When InGaAl4N6 in P3m1 is calculated with PBE, the m_h* (harmonic average over directions) is 0.771 mₑ.
We ran SevenNet-0 (machine-learned potential) on Na₂NbSbO₆ in R3̄ and found that its bulk elastic modulus is 133 GPa.
When Pb₂SnTiO₆ in R3m is calculated with LDA, the m_h* (harmonic average over directions) is 0.734 mₑ.
We ran PET-MAD-S 1.6 (machine-learned potential) on PbSe in Fm3̄m (in the PbS lattice) (remark: without LO-TO splitting) and found that its highest phonon wavenumber at q = 0 (without LO–TO splitting) is 84 cm⁻¹. Experimentally, unstrained PbSe (Fm-3m) has a zone-centre TO phonon of 5.4 meV (far-infrared reflection).